adsorbed SiF₂I on Si–Ti-terminated C54-TiSi₂(131) (lattice constants ordered a < b < c) was studied in rev-vdW-DF2 (remark: this method missed its lab check), where its formation energy referenced to gas-phase HF, SiH₄, HI and H₂ equals -5.24 eV.
Cl_O in amorphous In-Zn oxide (In:Zn = 1:1) (O site with original O–In bond lengths of 2.10, 2.14, 2.17 and 2.18 Å, EF at the CBM, referenced to ½Cl₂ and ½O₂) was studied in DD-PBE0 (remark: a learned potential made the glass; not checked against measurements; one site in one model; includes a lasting rearrangement of the glass), where its formation energy of the defect in the -1 charge state equals 4.02 eV.
the Zn(C₂H₅)₂Cl adsorbate on Ru(0001) was studied in RPBE//rev-vdW-DF2 (remark: the same calculation in rev-vdW-DF2 missed its lab check), where its reaction energy to form it from solid zinc and gaseous CH₄, HCl and H₂ equals 3.15 eV.
CH₃CCH₂ on the mixed nitrogen/titanium-terminated TiN (100) surface was studied in r2SCAN+rVV10//rev-vdW-DF2 (remark: the same calculation in rev-vdW-DF2 missed its lab check), where its ΔE_form (ref. CH₄(g) and H₂(g)) equals 3.27 eV.